Calculated properties

Crystal  Case  Method  Remark  Result
disordered RuO2 layer on Ru(0001), with 3.8 OH per nm² (a model of ruthenium's native oxide)  reaction O-H* + HfCpCl3 → O-HfCl3* + CpH (HfCpCl3 = trichloro(cyclopentadienyl)hafnium), 1.57 nm² cell  r2SCAN+rVV10  one patch of a glass that a learned potential made  product-state length of the newly formed Hf–O bond 2.01 Å
bare copper(110)  reaction HfCl4 → HfCl3* + Cl* at a full inhibitor layer of butanethiol (bound by BuSH → C4H9S* + ½ H2; 5.6 per nm²), less one molecule per cell,, surface cell area 1.08 nm², p = 10 Pa  transition-state theory on rev-vdW-DF2//r2SCAN+rVV10  not checked against measurements; from a constrained structure, not a true saddle; the inhibitors move aside, over an unknown barrier; the top may be a constrained point on the way into the layer; with estimated vibrations  log10 k_fwd (k_fwd in s⁻¹, adsorbed reactant) at 250 °C -0.5
monoclinic ZrO2(-111), hydroxylated (4.5 bridging OH per nm²)  reaction O-H* + Ru(cymene)(chd) → O-Ru(cymene)(chd·H)* (Ru(cymene)(chd) = (1,3-cyclohexadiene)(p-cymene)ruthenium), surface cell area 1.33 nm²  r2SCAN+rVV10  -  product-state length of the newly formed H–C bond 1.09 Å; product-state length of the newly formed Ru–O bond 2.27 Å
hydroxylated monoclinic HfO2(-111), with 2.3 terminal OH and 2.3 bridging OH per nm²  reaction MoCl5 → MoCl4* + Cl*, 1.31 nm² cell, gas at 10 Pa  transition-state theory on rev-vdW-DF2//r2SCAN+rVV10  this method missed its lab check on sticking probabilities; a higher saddle may lie on the way; an unconfirmed saddle; from a constrained structure, not a true saddle; includes a rearrangement of the surface; other bonds change too; the product can fall back, so it assumes a further step that takes 1 s; the saddle covers only part of the step; the saddle may be that of another motion  log10 of the net rate per site in s⁻¹ at 150 °C, ignoring competing reactions 3.9; log10 of the net rate per site in s⁻¹ at 250 °C, ignoring competing reactions 3.2; log10 of the net rate per site in s⁻¹ at 350 °C, ignoring competing reactions 2.6; log10 of the net rate per site in s⁻¹ at 450 °C, ignoring competing reactions 2.2
bare W(110)  reaction Ta(NtBu)(NMe2)3 → C10H26N4Ta* + H* (by C-H scission; Ta(NtBu)(NMe2)3 = (tert-butylimido)tris(dimethylamido)tantalum) at a full inhibitor layer of butanethiol (bound by BuSH → C4H9S* + ½ H2; 6.1 per nm²), 1.48 nm² cell, gas at 10 Pa  transition-state theory on rev-vdW-DF2//r2SCAN+rVV10  not checked against measurements; from a constrained structure, not a true saddle; with estimated vibrations  Arrhenius Ea of the reaction from the adsorbed state at 250 °C 6.57 eV; log10 k_fwd (k_fwd in s⁻¹, adsorbed reactant) at 250 °C -54.2; log10 of the reaction probability at 250 °C -70.1
O-terminated TiN(111) with 1 ML O on the sites of the next N layer and H on 1/3 of the O atoms  reaction O-H* + Mo(cht)(CO)3 → O-Mo(CO)3(cht·H)* (Mo(cht)(CO)3 = tricarbonyl(cycloheptatriene)molybdenum), surface cell area 0.93 nm², p = 10 Pa  transition-state theory on r2SCAN+rVV10  this method missed its lab check on sticking probabilities; a higher saddle may lie on the way; a lower path may exist; a structure isn't fully relaxed; crowded by its periodic images; the product can fall back, so it assumes a further step that takes 1 s  log10 of the net rate per site in s⁻¹ at 150 °C, ignoring competing reactions -8.6; log10 of the net rate per site in s⁻¹ at 250 °C, ignoring competing reactions -9.7; log10 of the net rate per site in s⁻¹ at 350 °C, ignoring competing reactions -10.5; log10 of the net rate per site in s⁻¹ at 450 °C, ignoring competing reactions -11.0
amorphous Si3N4 with 4.3 NH2 and 4.3 NH per nm², carrying the product of N-H* + Ru(acac)2(CO)2 → N-Ru(acac)(CO)2* + Hacac  reaction Ru(acac)(CO)2* + H2 → RuH(CO)2* + Hacac, 2.33 nm² cell  r2SCAN+rVV10  its edge-sharing tetrahedra may be unusually reactive; one patch of a glass that a learned potential made; the precursor's own reaction is doubtful; the slab has a lower form  product-state length of the newly formed Ru–H bond 1.57 Å
amorphous Al2O3 with 7.2 OH per nm², carrying the product of Ru(chd)(CO)3 → Ru(chd)(CO)2* + CO  H2 adsorbed, 1.11 nm² cell, gas at 10 Pa  transition-state theory on HSE06-D3(BJ)//r2SCAN+rVV10  not checked against measurements; one patch of a glass that a learned potential made; the slab has a lower form  log10 of the equilibrium fractional coverage of the molecular (non-dissociated) precursor state at 250 °C, ignoring its reactions -7.7
bare ruthenium(0001)  reaction [C4H6O2]H* + RuO4 → [C4H6O2]ORuO2(OH)* at a full inhibitor layer of butanoic acid (bound by nPrCOOH → C4H7O2* + ½ H2; 6.3 per nm²), surface cell area 1.57 nm²  optB88-vdW//r2SCAN+rVV10  not checked against measurements; an unconfirmed saddle  TS energy relative to separated reactants 0.54 eV
(101) surface of α-cristobalite SiO2 with 4.9 single Si-OH groups per nm²  reaction O-H* + Ru(PhEt)(Et-chd) → O-Ru(PhEt)(Et-chd·H)* (Ru(PhEt)(Et-chd) = (1-ethyl-1,4-cyclohexadiene)(ethylbenzene)ruthenium), surface cell area 1.63 nm², p = 10 Pa  transition-state theory on optB88-vdW//r2SCAN+rVV10  r2SCAN+rVV10 missed its lab check on sticking probabilities; a lower path may exist  Arrhenius Ea of the reaction from the adsorbed state at 250 °C 0.89 eV; log10 k_fwd (k_fwd in s⁻¹, adsorbed reactant) at 250 °C 3.9; log10 kr (reverse reaction, kr in s⁻¹) at 250 °C 8.7; log10(forward TOF / s⁻¹) at 250 °C, without the back reaction -0.8
(0001)-oriented hexagonal La2O3 with a hydroxyl-terminated surface carrying 10.0 OH sites per nm²  reaction O-H* + RuO4 → O-RuO3(OH)*, surface cell area 1.20 nm²  optB88-vdW//r2SCAN+rVV10  not checked against measurements; the slab has a lower form; the surface has many forms, and lower ones may exist  reaction energy before product desorption, relative to the separated reactants, with the surface annealed -0.63 eV
bare molybdenum(110)  dicarbonyl(cyclopentadienyl)cobalt adsorbed, surface cell area 1.12 nm²  rev-vdW-DF2//r2SCAN+rVV10  this method missed its lab check on desorption; a structure isn't fully relaxed; the adsorbed molecule has a nearly broken bond  molecular ΔE_ads (negative for binding) -4.38 eV